Computed values

Within r²SCAN, an O atom (bonded to 2 In and 2 Ga; 3.04 Å from the defect) at interstitial H (charge -1; as a hydroxyl; nearest metals Ga at 2.4 Å, Ga at 2.4 Å, In at 2.6 Å, In at 2.7 Å and In at 2.9 Å) in amorphous phase of InGaZnO4 (3 K/ps quench) (remark: such values missed their lab check; a learned potential made the glass; metals trap two of the electrons, and in HSE06 such forms are almost never as stable as charge +1) is found to have a C_Q(¹⁷O) of 2.10 MHz and an asymmetry ηQ of the quadrupole coupling tensor of 0.86.